formula; symmetry; method; result
14H-SiC; P3m1; DFT-r2SCAN; "elastic constant (C11) 523 GPa; elastic constant (C12) 111 GPa; elastic constant (C13) 52.1 GPa; elastic constant (C33) 576 GPa; elastic constant (C44) 175 GPa; elastic constant (C14) -0.1 GPa"
Sr₃ZrV₂O₉; C2; r2SCAN+U and HSE06; elastic constant (C46) 8.4 GPa
ZnBe₂S₃; Fdd2; DFT-r2SCAN; "elastic constant (C44) 71.2 GPa; elastic constant (C55) 71.0 GPa; elastic constant (C66) 38.5 GPa"
Gd3NiAlS7; P63; r2SCAN and HSE06; "elastic constant (C11) 113 GPa; elastic constant (C12) 34.7 GPa; elastic constant (C13) 48.5 GPa; elastic constant (C33) 107 GPa; elastic constant (C44) 39.6 GPa"
Sr2MnGaO5; Ima2; r2SCAN+U and HSE06; "elastic constant (C11) 183 GPa; elastic constant (C12) 106 GPa; elastic constant (C13) 92.4 GPa; elastic constant (C22) 195 GPa; elastic constant (C23) 67.6 GPa; elastic constant (C33) 227 GPa"
Sn₂SeS₃; Pm; r2SCAN+rVV10 and r2SCAN; "elastic constant (C44) 46.9 GPa; elastic constant (C55) 9.0 GPa; elastic constant (C66) 9.0 GPa; elastic constant (C15) 0.0 GPa; elastic constant (C25) -0.8 GPa; elastic constant (C35) 1.0 GPa"
Sr₃B₆O₁₁F₂; P2₁; DFT-r2SCAN; elastic constant (C46) 14.4 GPa
CdBeSe₂; Pna2₁; DFT-r2SCAN; "elastic constant (C11) 98.4 GPa; elastic constant (C12) 48.4 GPa; elastic constant (C13) 34.7 GPa; elastic constant (C22) 107 GPa; elastic constant (C23) 41.2 GPa; elastic constant (C33) 122 GPa"
TiVO₄; Pmn2₁; r2SCAN+U and HSE06; "elastic constant (C44) 70.9 GPa; elastic constant (C55) 36.3 GPa; elastic constant (C66) 62.4 GPa"
GaAl₄Sb₅; Imm2; r2SCAN+rVV10 and r2SCAN; "elastic constant (C11) 106 GPa; elastic constant (C12) 23.1 GPa; elastic constant (C13) 42.1 GPa; elastic constant (C22) 106 GPa; elastic constant (C23) 42.1 GPa; elastic constant (C33) 87.3 GPa"
BaSn₃S₄; Pm; r2SCAN+rVV10 and r2SCAN; "elastic constant (C44) 25.2 GPa; elastic constant (C55) 20.1 GPa; elastic constant (C66) 39.1 GPa; elastic constant (C15) 3.5 GPa; elastic constant (C25) -4.2 GPa; elastic constant (C35) 2.9 GPa"
MgCd₂S₃; Imm2; DFT-r2SCAN; "elastic constant (C11) 91.2 GPa; elastic constant (C12) 36.5 GPa; elastic constant (C13) 53.8 GPa; elastic constant (C22) 91.1 GPa; elastic constant (C23) 53.3 GPa; elastic constant (C33) 72.8 GPa"